Computed values

monoclinic Y₄Sc₂C₃S₃ in C2/c, No. 15 by r2SCAN shifted to the HSE06 gap → computed absorption threshold measured from the band-gap energy 0.42 eV, photon energy hν at the 10 per micron onset of direct absorption 1.28 eV, direct absorption coefficient at 589 nm 19 per μm, ideal solar cell efficiency for a 0.5 μm thick absorber with direct absorption only 14.9 %
orthorhombic germanium (Ge) in Pbcm, No. 57 by r2SCAN shifted to the HSE06 gap → computed absorption threshold measured from the band-gap energy 0.60 eV, photon energy hν at the 10 per micron onset of direct absorption 1.92 eV, direct absorption coefficient at 589 nm 18 per μm, ideal solar cell efficiency for a 0.5 μm thick absorber with direct absorption only 16.9 %
SrCoO3 in C2221 by r2SCAN+U shifted to the HSE06 gap → computed absorption threshold measured from the band-gap energy 0.10 eV, photon energy hν at the 10 per micron onset of direct absorption 2.48 eV, direct absorption coefficient at 589 nm 0.00 per μm, ideal solar cell efficiency for a 0.5 μm thick absorber with direct absorption only 15.2 %
Cs3GaAs2 in P21/c by r2SCAN+rVV10 shifted to the HSE06 gap → computed absorption threshold measured from the band-gap energy 0.16 eV, photon energy hν at the 10 per micron onset of direct absorption 2.38 eV, direct absorption coefficient at 589 nm 3.8 per μm, ideal solar cell efficiency for a 0.5 μm thick absorber with direct absorption only 25.3 %
triclinic La₅C₂Cl₉ in P1̄, No. 2 by r2SCAN shifted to the HSE06 gap → computed absorption threshold measured from the band-gap energy 0.03 eV, photon energy hν at the 10 per micron onset of direct absorption 2.53 eV, direct absorption coefficient at 589 nm 0.00 per μm, ideal solar cell efficiency for a 0.5 μm thick absorber with direct absorption only 13.5 %
monoclinic BiCdCl in Cm, No. 8 by r2SCAN+rVV10 shifted to the HSE06 gap → computed absorption threshold measured from the band-gap energy 0.26 eV, photon energy hν at the 10 per micron onset of direct absorption 1.74 eV, direct absorption coefficient at 589 nm 16 per μm, ideal solar cell efficiency for a 0.5 μm thick absorber with direct absorption only 23.0 %
orthorhombic silver thioarsenate (Ag₃AsS₄) in Pmn2₁, No. 31 by r2SCAN shifted to the HSE06 gap → computed absorption threshold measured from the band-gap energy 0.10 eV, photon energy hν at the 10 per micron onset of direct absorption 2.45 eV, direct absorption coefficient at 589 nm 5.7 per μm, ideal solar cell efficiency for a 0.5 μm thick absorber with direct absorption only 28.0 %
monoclinic Ag₃(PO₄)₂ in P2₁/c, No. 14 by r2SCAN shifted to the HSE06 gap → computed absorption threshold measured from the band-gap energy 0.04 eV, photon energy hν at the 10 per micron onset of direct absorption 1.60 eV, direct absorption coefficient at 589 nm 54 per μm, ideal solar cell efficiency for a 0.5 μm thick absorber with direct absorption only 29.8 %
orthorhombic CaTi₂IrO₈ in Cmmm, No. 65 by r2SCAN shifted to the HSE06 gap → computed absorption threshold measured from the band-gap energy 0.21 eV, photon energy hν at the 10 per micron onset of direct absorption 1.43 eV, direct absorption coefficient at 589 nm 42 per μm, ideal solar cell efficiency for a 0.5 μm thick absorber with direct absorption only 27.6 %
KNaPo in Pnma by r2SCAN shifted to the HSE06 gap + SOC → computed absorption threshold measured from the band-gap energy 0.10 eV, photon energy hν at the 10 per micron onset of direct absorption 2.83 eV, direct absorption coefficient at 589 nm 4.3 per μm, ideal solar cell efficiency for a 0.5 μm thick absorber with direct absorption only 30.2 %
rhombohedral Cs₂U₃RuO₁₂ in R3̄m, No. 166 by r2SCAN shifted to the HSE06 gap → computed absorption threshold measured from the band-gap energy 0.19 eV, photon energy hν at the 10 per micron onset of direct absorption 3.00 eV, direct absorption coefficient at 589 nm 1.0 per μm, ideal solar cell efficiency for a 0.5 μm thick absorber with direct absorption only 16.6 %
orthorhombic GaGeBr₃ in Cmcm, No. 63 by r2SCAN+rVV10 shifted to the HSE06 gap → computed absorption threshold measured from the band-gap energy 0.37 eV, photon energy hν at the 10 per micron onset of direct absorption 3.13 eV, direct absorption coefficient at 589 nm 0.00 per μm, ideal solar cell efficiency for a 0.5 μm thick absorber with direct absorption only 6.4 %
monoclinic Hg₂CdS₃ in Cc, No. 9 by r2SCAN+rVV10 shifted to the HSE06 gap → computed absorption threshold measured from the band-gap energy 0.02 eV, photon energy hν at the 10 per micron onset of direct absorption 2.23 eV, direct absorption coefficient at 589 nm 9.3 per μm, ideal solar cell efficiency for a 0.5 μm thick absorber with direct absorption only 30.2 %
orthorhombic K₂Cu₂ZrTe₄ in C222, No. 21 by r2SCAN+rVV10 shifted to the HSE06 gap → computed absorption threshold measured from the band-gap energy 0.53 eV, photon energy hν at the 10 per micron onset of direct absorption 2.46 eV, direct absorption coefficient at 589 nm 0.67 per μm, ideal solar cell efficiency for a 0.5 μm thick absorber with direct absorption only 16.3 %
orthorhombic Ba₃AlAs₃ in Cmce, No. 64 by r2SCAN+rVV10 shifted to the HSE06 gap → computed absorption threshold measured from the band-gap energy 0.15 eV, photon energy hν at the 10 per micron onset of direct absorption 2.01 eV, direct absorption coefficient at 589 nm 11 per μm, ideal solar cell efficiency for a 0.5 μm thick absorber with direct absorption only 27.9 %
monoclinic Rb₂Te₅ in C2/m, No. 12 by r2SCAN+rVV10 shifted to the HSE06 gap → computed absorption threshold measured from the band-gap energy 0.40 eV, photon energy hν at the 10 per micron onset of direct absorption 1.33 eV, ideal solar cell efficiency for a 0.5 μm thick absorber with direct absorption only 19.2 %
monoclinic C₁₃H₁₁N₃O₃ in Pc, No. 7 by r2SCAN+rVV10 shifted to the HSE06 gap → computed absorption threshold measured from the band-gap energy 0.06 eV, photon energy hν at the 10 per micron onset of direct absorption 2.17 eV, direct absorption coefficient at 589 nm 0.00 per μm, ideal solar cell efficiency for a 0.5 μm thick absorber with direct absorption only 19.1 %
rhombohedral bismuth nickelate (BiNiO₃) in R3, No. 146 by r2SCAN+U shifted to the HSE06 gap → computed absorption threshold measured from the band-gap energy 0.32 eV, photon energy hν at the 10 per micron onset of direct absorption 2.05 eV, direct absorption coefficient at 589 nm 30 per μm, ideal solar cell efficiency for a 0.5 μm thick absorber with direct absorption only 18.7 %
Cs3Bi2Br6Cl3 in P-3m1 by r2SCAN shifted to the HSE06 gap + SOC → computed absorption threshold measured from the band-gap energy 0.16 eV, photon energy hν at the 10 per micron onset of direct absorption 2.83 eV, direct absorption coefficient at 589 nm 0.00 per μm, ideal solar cell efficiency for a 0.5 μm thick absorber with direct absorption only 9.9 %
tetragonal Cd₂OS in I4̄2d, No. 122 by r2SCAN shifted to the HSE06 gap → computed absorption threshold measured from the band-gap energy 0.06 eV, photon energy hν at the 10 per micron onset of direct absorption 2.50 eV, direct absorption coefficient at 589 nm 7.9 per μm, ideal solar cell efficiency for a 0.5 μm thick absorber with direct absorption only 31.3 %
orthorhombic CuCoF₅ in Immm, No. 71 by r2SCAN+U shifted to the HSE06 gap → computed absorption threshold measured from the band-gap energy 0.48 eV, photon energy hν at the 10 per micron onset of direct absorption 3.20 eV, direct absorption coefficient at 589 nm 0.00 per μm, ideal solar cell efficiency for a 0.5 μm thick absorber with direct absorption only 3.5 %
Cs3YSb2 in Ibam by r2SCAN+rVV10 shifted to the HSE06 gap → computed absorption threshold measured from the band-gap energy 0.36 eV, photon energy hν at the 10 per micron onset of direct absorption 2.24 eV, direct absorption coefficient at 589 nm 4.7 per μm, ideal solar cell efficiency for a 0.5 μm thick absorber with direct absorption only 20.5 %
orthorhombic Cd₃Zn₂TeSe₄ in Imm2, No. 44 by r2SCAN+rVV10 shifted to the HSE06 gap → computed absorption threshold measured from the band-gap energy 0.45 eV, photon energy hν at the 10 per micron onset of direct absorption 3.03 eV, direct absorption coefficient at 589 nm 3.8 per μm, ideal solar cell efficiency for a 0.5 μm thick absorber with direct absorption only 24.5 %
CuMg30MnO32 in P4/mmm by r2SCAN+U shifted to the HSE06 gap → computed absorption threshold measured from the band-gap energy 0.03 eV, photon energy hν at the 10 per micron onset of direct absorption 2.23 eV, direct absorption coefficient at 589 nm 0.00 per μm, ideal solar cell efficiency for a 0.5 μm thick absorber with direct absorption only 5.8 %